First-principles data

Compound, Symmetry, Case, Method, Remark, Result
(100) Sr2ZnNAs surface, P21/m, film thickness 19.5 Å, rSCAN, doubtful: it includes the strain energy of another functional's geometry, specific surface energy 0.63 J/m2
Pt5P2, C2/c, "(001) surface, 11.0 Å film", TM, doubtful: it includes the strain energy of another functional's geometry, specific surface energy 2.01 J/m2
GaAl3As2Sb2, P3m1, "(11-20) surface, 10.4 Å film", hybrid DFT (HSE06), -, electron affinity χ 3.74 eV
Zn2HfSiO6, R3, -, DFT (r2SCAN), -, formation energy from the elements -2.64 eV atom⁻¹
Hf-Ni-Zn-In compound Hf2Ni4ZnIn, P-3m1, "(10-10)-oriented surface, film thickness 7.2 Å", DFT (r2SCAN), -, ⟨d_NN⟩ 2.407 Å; film thickness measured between the outermost atomic centers 5.823 Å; minimum interatomic distance 2.289 Å
barium nickel oxide BaNi4O8, R-3m, "nickel-site cobalt (site 1 of 2), 6.25% Co doping", DFT-PBEsol, -, D(E) averaged from about 0.4 eV below to about 0.4 eV above E_F 0.642 states/eV per atom; spin polarization near the Fermi level 50.13 %; total spin magnetic moment of the cell 6.926 μB; max. atomic spin moment m_s 0.720 μB
Mg-Ag-Sn compound Mg8Ag6Sn, R-3, -, DFT-PBEsol, -, D(E) averaged from about 0.4 eV below to about 0.4 eV above E_F 0.339 states/eV per atom; shear modulus (VRH average) 24.76 GPa; Young's modulus (Voigt–Reuss–Hill average) 65.21 GPa; elastic stiffness coefficient c11 90.42 GPa; elastic stiffness coefficient c12 48.71 GPa; elastic stiffness coefficient c13 35.74 GPa
Nb4Si4Bi3Sb, I4mm, -, DFT (r2SCAN), -, computed band-gap energy 0.00 eV
Hg2Zn6S5Se3, R3m, "neutral selenium-on-sulfur antisite (site 1 of 5), 48-atom supercell, elemental reference states", DFT-PBEsol, -, ΔE_f 0.11 eV
Cu3Ga3SiSe8, P-4, "copper-site manganese (site 2 of 2), 1 of 6 replaced", r2SCAN+rVV10, "doubtful: the moment doesn't fit the electron count, so bands are partly filled on this k-mesh", total spin magnetic moment of the cell 4.222 μB; max. atomic spin moment m_s 4.108 μB
CaTe3O8, C2/c, "P substituting for O (site 2 of 4), 1 in 16", hybrid DFT (HSE06), -, computed largest gap near E_F 1.567 eV; computed E_LUMO − E_HOMO 1.567 eV; total spin magnetic moment of the cell 1 μB; max. atomic spin moment m_s 0.171 μB
Ba-Sr-Zn compound BaSr4Zn, P4/mmm, "(110)-oriented surface, film thickness 8.5 Å", HISS, doubtful: it includes the strain energy of another functional's geometry, specific surface energy 0.33 J/m2
CoC4N2H4Cl2, -, nanosheet, DFT-PBEsol, -, max. atomic spin moment m_s 0.861 μB
Sc-Zr-Rh compound ScZrRh2, Fm-3m, -, DFT-PBEsol, -, bulk modulus B 167 GPa
infinite-layer SrCuO2, P4/mmm, "Re substituting for Sr, 1 in 8", r2SCAN+D3(BJ), doubtful, total spin magnetic moment of the cell 2.938 μB
KTl2Br3, C2/m, -, DFT-PBEsol, -, computed largest gap near E_F 2.662 eV; computed E_LUMO − E_HOMO 2.662 eV
NaLa2C3O9F, P-6m2, "oxygen-site phosphorus (3-fold site), 1 of 27 replaced", DD-RSH-CAM, doubtful, computed largest gap near E_F 3.655 eV
Yb2MnSe4, I41/amd, -, PBEsol+SOC, doubtful; 4f moments left out, D(E) averaged from about 0.4 eV below to about 0.4 eV above E_F 0.029 states/eV per atom; max. atomic spin moment m_s 4.136 μB; maximum on-site orbital magnetic moment (absolute value) 0.013 μB
Mg2TiSiN4, Pmn21, "neutral helium in an interstitial position, 32-atom supercell, elemental reference states", r2SCAN+rVV10, -, ΔE_f 1.35 eV
lanthanum ruthenium phosphide LaRu2P2, I4/mmm, "(101)-oriented surface, film thickness 11.3 Å", DFT (r2SCAN), doubtful: it includes the strain energy of another functional's geometry, specific surface energy 1.57 J/m2
CdHg2Zn2Se5, Imm2, "(010) surface, 8.3 Å film", SCAN+rVV10, doubtful: it includes the strain energy of another functional's geometry, specific surface energy 0.36 J/m2
Ge2Si3C3, Pm, "In substituting for Ge (site 2 of 2), 1 in 8", DFT (r2SCAN), -, substitution energy E_sub -0.27 eV
RbGdTe4, P4/nbm, "(100) surface, 10.1 Å film", PBEsol+SOC, -, specific surface energy 0.42 J/m2
SnZnSSe, R3m, -, rSCAN, -, conduction-band effective mass 0.41 mₑ